First-principles data

Crystal	Space group	Functional	Remark	E_form [eV per atom]
TaNbC2	R-3m	PBE	doubtful: it includes the strain energy of another functional's geometry	-0.66